DFT results

TiCrN2 (P4/mmm) / AM05 (remark: doubtful: it includes the strain energy of another functional's geometry) / mixing enthalpy with respect to Fm-3m TiN and Fm-3m CrN -45.93 meV/atom